## tetragonal Sr₂AlWO₆ [I4/mmm]
HSE06 results
sizes of the largest moments within atomic spheres (W): 0.40 μB

## monoclinic CaAgNiF₆ [C2/c]
HSE06 results
sizes of the largest moments within atomic spheres (Ni): 1.71 μB
sizes of the largest moments within atomic spheres (Ag): 0.63 μB

## hexagonal NiAuSe₂ [P6₃/mmc]
HSE06 results
sizes of the largest moments within atomic spheres (Ni): 1.14 μB

## cubic Lu₂Rh₂O₇ [Fd3̄m]
HSE06 results
sizes of the largest moments within atomic spheres (Rh): 0.61 μB